First-principles data

| Compound | Space group | Theory | V/N [Å^3/atom] |
|---|---|---|---|
| orthorhombic PbCu$_{2}$O$_{3}$ | Pmmn, #59 | r2SCAN meta-GGA | 14 |